Ti₆VTe₂ (titanium vanadium telluride) [P6̄2m] by DFT-r2SCAN → absorption of a small sphere in water (400 to 700 nm) 13 μm²/μm³, absorption of a small sphere in water (700 to 1350 nm) 4.4 μm²/μm³